First-principles data

r²SCAN+rVV10 gives interstitial K in cadmoselite (CdSe) a net atomic charge of K from Bader analysis, defect charge state +1 of 0.72 e.